rutile TiO2 (P42/mnm), oxygen–titanium divacancy (VO–VTi), charge -1, spin 1/2, about C1 symmetry, nucleus: Ti with 6 O at 1.88 to 2.01 Å, 2.01 Å from the atom with the most spin by r2SCAN on HSE06 geometries (remark: this charge is never the stable one; in a test radical the isotropic part was over 25% off the all-electron value) => ⁴⁷Ti isotropic hyperfine coupling constant 5.49 MHz, ⁴⁷Ti anisotropic hyperfine coupling b (A∥ = a + 2b) -0.23 MHz